Simulation summary

## MoS2, sheet, +2.4% biaxial strain in its plane
GGA-PBEsol results
lowest q = 0 optical phonon frequency ν$_{opt}$ (minus sign if imaginary): 278.0 cm^-1

## AlLuP$_2$ (P3m1)
PET-OMAD-S (machine-learned potential) results
lowest q = 0 optical phonon frequency ν$_{opt}$ (minus sign if imaginary): 50.27 cm^-1

## ZrTiN2 (R-3m)
rSCAN results
remark: doubtful: it includes the strain energy of another functional's geometry
E$_f$: -2.0 eV atom⁻¹

## CrTe$_2$ (chromium ditelluride), isolated sheet
GGA-PBE results
work function Φ: 5.0 eV